Compound	Space group	Case	Theory	Remark	Result
Ru4Ni	Immm	(001) surface, 19.6 Å film	r²SCAN	-	work function Φ 4.40 eV
Au2 Ga1 La1 Sn1	P4/nmm	-	HSE	-	average DOS within approximately ±0.2 eV of the Fermi level 0.298 states/eV per atom
Ag3 Au2(100) surface	Fdd2	9.7-Å-thick slab	GGA-PBEsol	-	work function Φ 4.86 eV
Mg1 Mo1 Ti2	P4/mmm	-	GGA-PBEsol	-	E_f -0.02 eV per atom
Nb6WPt	I4/mmm	-	PET-OMAD-S (machine-learned potential)	-	E_f -0.14 eV per atom
ScTiTaO6	P42nm	(100) surface, 7.1 Å film	r²SCAN	-	mean nearest-neighbour distance 1.904 Å; separation of the film's two opposite outermost atomic planes 6.813 Å; shortest interatomic distance 1.767 Å
Li2MgIn	Fm-3m	-	r²SCAN	-	average DOS within approximately ±0.2 eV of the Fermi level 0.283 states/eV per atom; mean carrier speed at the Fermi energy 10.58 10⁵ m/s
Ag1 As2 Au1 Ca2	-	(11-20) slab, thickness ~9 Å, Cu replacing the outermost Ag atoms	r²SCAN	-	calculated band gap 0.84 eV
Ba1 F8 Sn2 V1	P-1	-	GGA-PBEsol	-	calculated band gap 0.00 eV
Pd12 Sb1 Sc3	P4/mmm	neutral vacancy on the Pd sublattice (site 1 of 5), supercell size: 32 atoms	r²SCAN	-	average DOS within approximately ±0.4 eV of the Fermi level 0.429 states/eV per atom
gold(III) oxide chloride	R-3	H at the O position, site fraction 1/12	HSE	-	substitution energy E_sub 1.26 eV
Al3NP2	P63mc	neutral Al-on-P antisite (site 2 of 2), 48-atom cell, from the pure elements	HSE	doubtful: it includes the strain energy of another functional's geometry	defect formation enthalpy ΔH_f 4.14 eV